Simulation summary

- In-Ga-Zn oxide (amorphous, 1:4:1 metal atomic ratio), O atom (bonded to 2 In and 2 Ga; 3.71 Å from the defect) at interstitial H (charge -1; as a hydroxyl; nearest metals Ga at 2.5 Å, Ga at 2.6 Å, In at 2.8 Å, Ga at 2.8 Å and Ga at 3.6 Å): r²SCAN (remark: not checked against measurements; a learned potential made the glass; metals trap two of the electrons, and in HSE06 such forms are almost never as stable as charge +1; without the cell's charged background, about 0.2 eV higher per unit of positive charge; with the core hole its sign may differ) initial-state O 1s binding-energy shift (relative to its element's mean in the defect-free film) 0.39 eV, initial-state O 1s binding-energy shift (relative to the same atom without the defect) 0.01 eV
- crystalline Si3Ge (P-4m2) with 7.5×10²⁰ cm⁻³ of Be impurities at 2.08% Si-site occupancy, ordered alloy, periodic neutral dopants, 2Si+2Ge neighbor site, undoped r2SCAN lattice parameters, site sym. mm2, w/o SOC: LAK on r²SCAN geometries (remark: not checked against measurements; another form is close in energy, and other methods may prefer it) band velocity relative to the undoped band's (corrected for the array's band folding, at the Fermi surface) 0.94, spectral weight kept by the unfolded band (at the Fermi surface) 79 %, share of the band on Be (at the Fermi surface) 6.0 %, share of the band on the replaced atom before doping (at the Fermi surface) 1.4 %
- In–P bond cleavage in In(OH)2(H2O)-PH2 (a cluster model of InP) by HF in aqueous solution, no further explicit waters, etchant at 1 mol/L, a path on which the metal first binds the new group: ωB97M-V/C-PCM//B3LYP-D4 (remark: this method missed its lab check; the change with temperature is unreliable; the metal has fewer neighbors than in many solids, so may react far more easily than its film; the metal may hold too few waters; ωB97M-V's barriers on metals are below measured ones) log10 of the Eyring rate per bond in s⁻¹ (80 °C, 1 mol/L of etchant) -5.4
- hexagonal lanthana [P-3m1], Hf substitutional on La next to interstitial H, charge -1, spin 1/2, about Cs symmetry, nucleus: La with 7 O at 2.33 to 2.76 Å, 4.07 Å from the atom with the most spin, mean of 2 alike: PBEsol on HSE06 geometries (remark: a lower, rearranged state exists; the cell is far too small for this state) net spin on the atom (in its Voronoi cell) 0.006 electrons
- SnO2 [P42/mnm], rutile-type structure, in shear on (010) along [001], other stresses relaxed: RPBE (remark: not checked against measurements; another distortion may set in much earlier) engineering shear strain at the peak stress 38.5 %
- an O vacancy near the interface of SiO2 on the polar faces of Al0.25Ga0.75N, 2.6 Å into the amorphous SiO2 from interface 1, the metal face, (0001), of Al0.25Ga0.75N against SiO2, at a site bonded to 2 Si: HISS (remark: one site in one model; the same calculation in HSE06 missed its lab check) effective correlation energy U (charge +1) -0.87 eV
- HZO [Pc], La substitutional on Hf next to a vacant O site, ferroelectric orthorhombic phase with alternating (001) planes of Hf and Zr, q = -2, S = 1/2, at the O site neighboring 2 Hf and 1 Zr at 2.11 Å on average, near-C1 symmetry: PBEsol on HSE06 geometries net spin on all the Hf atoms 0.15 electrons, net spin on all the La atoms 0.11 electrons, net spin on all the O atoms 0.35 electrons, net spin on all the Zr atoms 0.38 electrons
- RhSi [Pnma], La on Rh's site: optB86b-vdW on r²SCAN geometries (remark: not checked against measurements) solution energy (against bulk La and bulk Rh) 3.12 eV
- Al8SbAs7 [F-43m], Cr substitutional on Al, ordered alloy, 16e Wyckoff site, mixed As3Sb1 coordination shell, average bond length 2.49 Å: r²SCAN Bader charge of the Cr atom (defect charge +1) 0.97 e, Bader charge of the Cr atom (defect charge 0) 0.95 e, Bader charge of the Cr atom (defect charge -1) 0.86 e
- near-interface P_Si in SiO2/4H-SiC (polar faces), 2.3 Å into the amorphous SiO2 from interface 2, the C face, (000-1), of 4H-SiC against SiO2, at a site bonded to 1 C + 3 O: HSE06 (remark: one site in one model; its depth differs with its charge; this method missed its lab check) effective correlation energy U (charge 0) -1.93 eV
- amorphous In-Zn oxide (In:Zn = 1:2), In atom (with a share of the trapped electrons; neighbours O at 2.14, 2.15, 2.19 and 2.43 Å; nearest metal Zn at 2.61 Å; 1.64 Å from the defect) at an O vacancy (charge 0; the missing O was bonded to 1 In and 3 Zn; nearest metals Zn at 1.6 Å, In at 1.6 Å, Zn at 2.2 Å, Zn at 2.8 Å and In at 3.3 Å): LAK on r²SCAN geometries (remark: such values missed their lab check, which had only other elements; a learned potential made the glass; it may ionize in a larger cell) quadrupole coupling C_Q of ¹¹⁵In -248 MHz, field-gradient asymmetry η 0.50
- zinc-blende GaP [F-43m], Au on Ga's site, in its lowest form at each charge: DD-r²SCAN (remark: the spin is unsure; not checked against measurements) lowest principal value of the elastic dipole (positive if it expands the crystal) (charge 0) -1.3 eV, middle principal value of the elastic dipole (positive if it expands the crystal) (charge 0) -0.6 eV, highest principal value of the elastic dipole (positive if it expands the crystal) (charge 0) 6.5 eV
- Ru2Si [Pnma], free-standing 0.8 nm thick (010) film, 4 atomic layers: RPBE on rescaled r²SCAN geometries (remark: this method missed its lab check on elements' work functions) work function 4.63 eV
- ligand-exchange pathway from PtHCl(CO)2 + SiH4 to PtH2(CO)2 + SiH3Cl in the gas phase: ωB97X-D3(BJ) transition-state entropy at 298 K and 1 bar (relative to the separated reactants, singlet path, step 1 of 2) -147.5 J/(mol K), zero-point contribution to the transition-state enthalpy (relative to the separated reactants, singlet path, step 1 of 2) 5.3 kJ/mol
- In-Ga-Zn oxide (amorphous, 4:1:1 metal atomic ratio), O atom (bonded to 3 In and 1 Zn at 2.05 to 2.25 Å), quenched, defect-free, sample ID 6: LAK on r²SCAN geometries (remark: such values missed their lab check; a learned potential made the glass) quadrupole coupling C_Q of ¹⁷O 2.88 MHz
- HfO2/SiO2 on Si0.75Ge0.25(001) strained to Si, Si vacancy with added H (charge 0; spin moment 1 μB; 2.7 Å into the Si0.75Ge0.25 from the Si0.75Ge0.25/SiO2 interface at the channel's upper face; nearest its centre are H at 0.6 Å, Si at 2.0 Å and Si at 2.2 Å) in a stack: PBEsol on HSE06 geometries (remark: atoms' shifts narrowly missed their lab check; one small model of the interface; the alloy is an ordered stand-in) initial-state Si 2p binding-energy shift caused by the defect (one atom 2.0 Å from the defect's centre) -0.26 eV, initial-state Si 2p binding-energy shift caused by the defect (one atom 2.2 Å from the defect's centre) 0.37 eV, initial-state Si 2p binding-energy shift caused by the defect (one atom 2.4 Å from the defect's centre) 0.50 eV, initial-state Si 2p binding-energy shift caused by the defect (one atom 2.9 Å from the defect's centre) -0.14 eV, initial-state Ge 2p binding-energy shift caused by the defect (one atom 3.5 Å from the defect's centre) -0.04 eV, initial-state Si 2p binding-energy shift caused by the defect (one atom 3.6 Å from the defect's centre, the lower in value of 2 sorts there) -0.04 eV